DFT-r2SCAN run on In2RuHf6 (P-62m) finished: states at Fermi level with spin-orbit coupling = 0.98 per eV per atom
DFT-r2SCAN run on OsK5O6 (C2/m) finished: mean Bader charge (K) = 0.83 e, mean Bader charge (Os) = 2.72 e, mean Bader charge (O) = -1.15 e
DFT-r2SCAN run on La2Rh5Ge4 (Fmmm) finished: permittivity at 633 nm (ε1) = 3.4, permittivity at 633 nm (ε2) = 15
DFT-r2SCAN run on Fe3Lu2Si5 (P4/mnc) finished: largest spin moment within a sphere = 0.63 μB, mean spin splitting in the top 1 eV of filled states = 0.020 eV, mean spin splitting in the bottom 1 eV of empty states = 0.031 eV, largest spin polarisation of a current = 8 %, best other order less best altermagnet = 1.5 meV per magnetic atom
DFT-r2SCAN run on MoTaTi4 (C2/m) finished: formation energy = -0.02 eV/atom
DFT-r2SCAN run on Ga2RhSc2 (C2/m) finished: elastic constant (C44) = 64.8 GPa, elastic constant (C55) = 61.6 GPa, elastic constant (C66) = 48.4 GPa, elastic constant (C15) = 0.2 GPa, elastic constant (C25) = 12.1 GPa, elastic constant (C35) = -0.4 GPa
r²SCAN+rVV10 run on NH4HF2 (Pmna) finished: electron density of states mass = 0.56 m_e, effective density of conduction states at 300 K = 1e+19 per cm³, distance to the next conduction band = 2.14 eV, hole mass = 9.9 m_e, hole density of states mass = 12 m_e, effective density of valence states at 300 K = 1e+21 per cm³
DFT-r2SCAN run on NiSc3B7 (Cmcm) finished: nearest neighbours (B–B) = 1.75 Å, nearest neighbours (Ni–B) = 2.18 Å, nearest neighbours (Sc–B) = 2.47 Å
DFT-r2SCAN run on Ta2ZnO6 (P321) finished: electron mass (in the ab plane) = 6.1 m_e, electron mass (along c) = 0.87 m_e
DFT-r2SCAN run on SnPd5Ti6 (Immm) finished: net magnetic moment = 0.00 μB/atom
DFT-r2SCAN run on Pt9PdHf2 (P4/mmm) finished: reflectance (450 nm) = 55 %, reflectance (550 nm) = 62 %, reflectance (633 nm) = 63 %, reflectance (650 nm) = 62 %
r²SCAN+rVV10 shifted to the HSE06 gap run on CsNaPdBi2 (Cmcm) finished: refractive index at long wavelengths = 3.85, electronic permittivity = 14.8, refractive index at 589 nm = 2.96, birefringence at long wavelengths = 0.019, birefringence at 589 nm = 1.401, onset of direct absorption at 1 per μm = 1.10 eV
DFT-r2SCAN run on GaPdCa4 (C2/c) finished: states at the Fermi level per eV per atom of its element (Ca 3d) = 0.41, states at the Fermi level per eV per atom of its element (Pd 4d) = 0.11, states at the Fermi level per eV per atom of its element (Ga 4s) = 0.026, states at the Fermi level per eV per atom of its element (Ga 4p) = 0.84
DFT-HSE06 run on ThMo6S8 (R-3) finished: calculated least direct gap = 1.58 eV, calculated band gap with spin-orbit coupling = 1.39 eV, calculated least direct gap with spin-orbit coupling = 1.57 eV
DFT-r2SCAN run on CuSb3(PO4)6 (R3) finished: mean Bader charge (Cu) = 1.67 e, mean Bader charge (Sb) = 3.30 e, mean Bader charge (P) = 3.91 e, mean Bader charge (O) = -1.46 e
r²SCAN+rVV10 shifted to the HSE06 gap run on C10H9NO3S (P-1) finished: refractive index at 589 nm (at 32° from a) = 1.58, refractive index at 589 nm (nearly perpendicular to the ab plane) = 1.86, refractive index at 589 nm (at 9° from b) = 1.93
r²SCAN+rVV10 run on ordered Rb2CuSb0.5P0.5 (Amm2) finished: electron density of states mass = 0.43 m_e, effective density of conduction states at 300 K = 7.1e+18 per cm³, distance to the next conduction band = 0.30 eV, hole mass = 1.9 m_e, hole density of states mass = 3.7 m_e, effective density of valence states at 300 K = 1.8e+20 per cm³
DFT-r2SCAN run on AlBa2Si (Amm2) finished: bulk modulus = 29 GPa
DFT-r2SCAN run on MgIn3Ga2 (C2/m) finished: reflectance (450 nm) = 84 %, reflectance (550 nm) = 83 %, reflectance (633 nm) = 82 %, reflectance (650 nm) = 82 %
DFT-r2SCAN run on InPt4Ba2Ge3 (P-4m2) finished: mean Bader basin volume (Ba) = 23.8 Å³, mean Bader basin volume (Pt) = 24.6 Å³, mean Bader basin volume (In) = 18.4 Å³, mean Bader basin volume (Ge) = 17.2 Å³
DFT-r2SCAN run on Al4PdNiCo2 (R-3m) finished: field gradient's asymmetry (Pd) = 0.00, quadrupole coupling size (Pd) = 5.37 MHz, highest NQR line (Pd) = 1.61 MHz
DFT-r2SCAN run on Mn2AsTe (P-6m2) finished: bulk modulus = 64 GPa
DFT-r2SCAN run on PmNd4Ce3N8 (R-3m) finished: nearest neighbours (Ce–N) = 2.51 Å, nearest neighbours (Pm–N) = 2.55 Å, nearest neighbours (Nd–N) = 2.57 Å
r²SCAN+U run on BaDyFe4O7 (P1) finished: field gradient Vzz (Ba) = -8.97 ×10²¹ V/m², field gradient's asymmetry (Ba) = 0.63, quadrupole coupling size (Ba) = 51.2 MHz, highest NQR line (Ba) = 27.2 MHz